Computed values

Crystal, Symmetry, Case, Theory, Remark, Result, measured
Zr2CAs, P63/mmc, in the unit cell of Ti2CAs, DFT (PBEsol), -, electronic DOS in a window of about ±0.2 eV centered on the Fermi energy 0.461 states/eV per atom, -
B2 MnPd, -, (110)-plane biaxial strain: -2%, DFT (PBEsol), not the ground state, electronic DOS in a window of about ±0.2 eV centered on the Fermi energy 0.579 states/eV per atom; spin polarisation of the electronic states near the Fermi level -55.75 %; largest atomic spin magnetic moment 3.907 Bohr magnetons; mean in-plane stress (negative in compression) -5.475 GPa, "unstrained MnPd (CuAuI type, P4/mmm): ordered moment 4.4 μB (for Mn, 298 K, neutron diffraction)"